Computed values

a-Si10.7Ga9.3Zn8.9W6.8O64.4 was studied in r²SCAN+rVV10 (remark: a learned potential made the glass; this method failed its lab check; its conductivities tend to be low), where its diffuson thermal conductivity (Allen-Feldman) at 300 K equals 0.556 W/m-K and its coefficient of thermal diffusivity at 300 K equals 0.271 mm²/s.
amorphous germanium-antimony-selenium (35 at.% Ge, 21 at.% Sb and 44 at.% Se) was studied in r²SCAN+rVV10 (remark: a learned potential made the glass; this method failed its lab check; its conductivities tend to be low), where its diffuson thermal conductivity (Allen-Feldman) at 300 K equals 0.177 W/m-K and its coefficient of thermal diffusivity at 300 K equals 0.127 mm²/s.
amorphous Hf53Al19Nb17Zr11 oxide was studied in r²SCAN+rVV10 (remark: a learned potential made the glass; this method failed its lab check; its conductivities tend to be low), where its diffuson thermal conductivity (Allen-Feldman) at 300 K equals 0.857 W/m-K and its coefficient of thermal diffusivity at 300 K equals 0.343 mm²/s.
a-Ta17.9Ga8.9Zn7.6O65.6 was studied in r²SCAN+rVV10 (remark: a learned potential made the glass; this method failed its lab check; its conductivities tend to be low), where its diffuson thermal conductivity (Allen-Feldman) at 300 K equals 0.726 W/m-K and its coefficient of thermal diffusivity at 300 K equals 0.303 mm²/s.
Within r²SCAN+rVV10, a-Zr24.4Ta7.7O67.9 (remark: a learned potential made the glass; this method failed its lab check; its conductivities tend to be low) is found to have a diffuson thermal conductivity (Allen-Feldman) at 300 K of 0.943 W/m-K and a coefficient of thermal diffusivity at 300 K of 0.382 mm²/s.
a-Ba3.4Te31O65.5 was studied in r²SCAN+rVV10 (remark: a learned potential made the glass; this method failed its lab check; its conductivities tend to be low), where its diffuson thermal conductivity (Allen-Feldman) at 300 K equals 0.482 W/m-K and its coefficient of thermal diffusivity at 300 K equals 0.241 mm²/s.
Within r²SCAN+rVV10, a-SiC:H (37 at.% Si, 38 at.% C and 25 at.% H, 1.793 g/cc) (remark: a learned potential made the glass; this method failed its lab check; its conductivities tend to be low) is found to have a diffuson thermal conductivity (Allen-Feldman) at 300 K of 0.652 W/m-K and a coefficient of thermal diffusivity at 300 K of 0.438 mm²/s.
Within r²SCAN+rVV10, a-Sn26.3In5.3Zn3.9O64.5 (remark: a learned potential made the glass; this method failed its lab check; its conductivities tend to be low) is found to have a diffuson thermal conductivity (Allen-Feldman) at 300 K of 0.815 W/m-K and a coefficient of thermal diffusivity at 300 K of 0.327 mm²/s.
amorphous boron-nitrogen (59 at.% B and 41 at.% N, 3.486 g/cc) was studied in r²SCAN+rVV10 (remark: a learned potential made the glass; the glass is under strong stress; this method failed its lab check; its conductivities tend to be low), where its diffuson thermal conductivity (Allen-Feldman) at 300 K equals 2.51 W/m-K and its coefficient of thermal diffusivity at 300 K equals 1.00 mm²/s.
Within r²SCAN+rVV10, a-Sn23.8Zn4.9Hf4.2Ge2.1O65 (remark: a learned potential made the glass; this method failed its lab check; its conductivities tend to be low) is found to have a diffuson thermal conductivity (Allen-Feldman) at 300 K of 0.802 W/m-K and a coefficient of thermal diffusivity at 300 K of 0.323 mm²/s.
Within r²SCAN+rVV10, a-Zn22.2In12.9Ga9.3O55.6 (remark: a learned potential made the glass; this method failed its lab check; its conductivities tend to be low) is found to have a diffuson thermal conductivity (Allen-Feldman) at 300 K of 0.771 W/m-K and a coefficient of thermal diffusivity at 300 K of 0.297 mm²/s.
amorphous In66Sn34 oxide was studied in r²SCAN+rVV10 (remark: a learned potential made the glass; this method failed its lab check; its conductivities tend to be low), where its diffuson thermal conductivity (Allen-Feldman) at 300 K equals 0.781 W/m-K and its coefficient of thermal diffusivity at 300 K equals 0.319 mm²/s.
amorphous germanium-antimony-tellurium (27 at.% Ge, 18 at.% Sb and 55 at.% Te) was studied in r²SCAN+rVV10 (remark: a learned potential made the glass; this method failed its lab check; its conductivities tend to be low), where its diffuson thermal conductivity (Allen-Feldman) at 300 K equals 0.157 W/m-K and its coefficient of thermal diffusivity at 300 K equals 0.128 mm²/s.
amorphous Hf42Al22La19Zr17 oxide was studied in r²SCAN+rVV10 (remark: a learned potential made the glass; this method failed its lab check; its conductivities tend to be low), where its diffuson thermal conductivity (Allen-Feldman) at 300 K equals 0.830 W/m-K and its coefficient of thermal diffusivity at 300 K equals 0.340 mm²/s.
Within r²SCAN+rVV10, amorphous gallium-arsenic-selenium-sulfur (20 at.% Ga, 22 at.% As, 36 at.% Se and 22 at.% S) (remark: a learned potential made the glass; this method failed its lab check; its conductivities tend to be low) is found to have a diffuson thermal conductivity (Allen-Feldman) at 300 K of 0.189 W/m-K and a coefficient of thermal diffusivity at 300 K of 0.130 mm²/s.
amorphous germanium-antimony-tellurium (48 at.% Ge, 14 at.% Sb and 38 at.% Te) was studied in r²SCAN+rVV10 (remark: a learned potential made the glass; this method failed its lab check; its conductivities tend to be low), where its diffuson thermal conductivity (Allen-Feldman) at 300 K equals 0.169 W/m-K and its coefficient of thermal diffusivity at 300 K equals 0.127 mm²/s.
Within r²SCAN+rVV10, a-Hf29.5Nb3.3O67.2 (remark: a learned potential made the glass; this method failed its lab check; its conductivities tend to be low) is found to have a diffuson thermal conductivity (Allen-Feldman) at 300 K of 0.879 W/m-K and a coefficient of thermal diffusivity at 300 K of 0.339 mm²/s.
a-Al29.9Hf8.4O61.7 was studied in r²SCAN+rVV10 (remark: a learned potential made the glass; this method failed its lab check; its conductivities tend to be low), where its diffuson thermal conductivity (Allen-Feldman) at 300 K equals 1.10 W/m-K and its coefficient of thermal diffusivity at 300 K equals 0.444 mm²/s.
amorphous Zn47Sn37Ga16 oxide was studied in r²SCAN+rVV10 (remark: a learned potential made the glass; this method failed its lab check; its conductivities tend to be low), where its diffuson thermal conductivity (Allen-Feldman) at 300 K equals 0.822 W/m-K and its coefficient of thermal diffusivity at 300 K equals 0.313 mm²/s.
Within r²SCAN+rVV10, a-Al24.3Zr9Si4.1O62.6 (remark: a learned potential made the glass; this method failed its lab check; its conductivities tend to be low) is found to have a diffuson thermal conductivity (Allen-Feldman) at 300 K of 1.13 W/m-K and a coefficient of thermal diffusivity at 300 K of 0.480 mm²/s.
Within r²SCAN+rVV10, a-Zn23.5Si9.1Sn8.6O58.8 (remark: a learned potential made the glass; this method failed its lab check; its conductivities tend to be low) is found to have a diffuson thermal conductivity (Allen-Feldman) at 300 K of 0.720 W/m-K and a coefficient of thermal diffusivity at 300 K of 0.290 mm²/s.
amorphous Ge42Se29Te29 was studied in r²SCAN+rVV10 (remark: a learned potential made the glass; this method failed its lab check; its conductivities tend to be low), where its diffuson thermal conductivity (Allen-Feldman) at 300 K equals 0.157 W/m-K and its coefficient of thermal diffusivity at 300 K equals 0.119 mm²/s.
Within r²SCAN+rVV10, amorphous Ge5Se48Te47 (remark: a learned potential made the glass; this method failed its lab check; its conductivities tend to be low) is found to have a diffuson thermal conductivity (Allen-Feldman) at 300 K of 0.132 W/m-K and a coefficient of thermal diffusivity at 300 K of 0.110 mm²/s.
Within r²SCAN+rVV10, a-Al24.4Sr12Hf5O58.6 (remark: a learned potential made the glass; this method failed its lab check; its conductivities tend to be low) is found to have a diffuson thermal conductivity (Allen-Feldman) at 300 K of 0.805 W/m-K and a coefficient of thermal diffusivity at 300 K of 0.366 mm²/s.
a-Si32.4Al9.1O18.7N39.8 was studied in r²SCAN+rVV10 (remark: a learned potential made the glass; this method failed its lab check; its conductivities tend to be low), where its diffuson thermal conductivity (Allen-Feldman) at 300 K equals 1.29 W/m-K and its coefficient of thermal diffusivity at 300 K equals 0.617 mm²/s.
Within r²SCAN+rVV10, amorphous germanium-antimony-tellurium (7 at.% Ge, 27 at.% Sb and 66 at.% Te) (remark: a learned potential made the glass; this method failed its lab check; its conductivities tend to be low) is found to have a diffuson thermal conductivity (Allen-Feldman) at 300 K of 0.154 W/m-K and a coefficient of thermal diffusivity at 300 K of 0.133 mm²/s.
Within r²SCAN+rVV10, a-La23.5Ti13.8O62.8 (remark: a learned potential made the glass; this method failed its lab check; its conductivities tend to be low) is found to have a diffuson thermal conductivity (Allen-Feldman) at 300 K of 0.773 W/m-K and a coefficient of thermal diffusivity at 300 K of 0.346 mm²/s.
amorphous Al70Si30 oxynitride with 39% N was studied in r²SCAN+rVV10 (remark: a learned potential made the glass; this method failed its lab check; its conductivities tend to be low), where its diffuson thermal conductivity (Allen-Feldman) at 300 K equals 1.41 W/m-K and its coefficient of thermal diffusivity at 300 K equals 0.611 mm²/s.
a-SiC4.556 (2.931 g/cc) was studied in r²SCAN+rVV10 (remark: a learned potential made the glass; this method failed its lab check; its conductivities tend to be low), where its diffuson thermal conductivity (Allen-Feldman) at 300 K equals 1.46 W/m-K and its coefficient of thermal diffusivity at 300 K equals 0.687 mm²/s.
Within r²SCAN+rVV10, amorphous Sn45Zn40W15 oxide (remark: a learned potential made the glass; this method failed its lab check; its conductivities tend to be low) is found to have a diffuson thermal conductivity (Allen-Feldman) at 300 K of 0.729 W/m-K and a coefficient of thermal diffusivity at 300 K of 0.292 mm²/s.
Within r²SCAN+rVV10, a-Hf20.5Al19.7O38.3N21.5 (remark: a learned potential made the glass; this method failed its lab check; its conductivities tend to be low) is found to have a diffuson thermal conductivity (Allen-Feldman) at 300 K of 0.838 W/m-K and a coefficient of thermal diffusivity at 300 K of 0.337 mm²/s.
Within r²SCAN+rVV10, amorphous Si17Te56Se27 (remark: a learned potential made the glass; this method failed its lab check; its conductivities tend to be low) is found to have a diffuson thermal conductivity (Allen-Feldman) at 300 K of 0.120 W/m-K and a coefficient of thermal diffusivity at 300 K of 0.107 mm²/s.